Simulation summary

| Formula | Space group | Case | Functional | Remark | Result |
|---|---|---|---|---|---|
| monoclinic HfO2 | P21/c, monoclinic | Hg dopant on a Hf site, μ_tot(q = -1) = 1 μB, μ_tot(q = -2) = 0 μB | DFT-r2SCAN | the host also self-traps holes; such barriers missed their lab check, and real ones can be far lower | Marcus capture barrier (hole capture at charge -2) 0.01 eV |
| α-quartz SiO2 | - | Re dopant on a Si site, total magnetic moment 4 μB for q = -1 and 3 μB for q = -2, metastable configuration at q = -1 | HISS | the carrier changes its orbital on the way; one vibration describes it poorly; such barriers missed their lab check, and real ones can be far lower | Marcus capture barrier (electron capture at charge -1) 0.11 eV; Marcus capture barrier (hole capture at charge -2) 1.36 eV |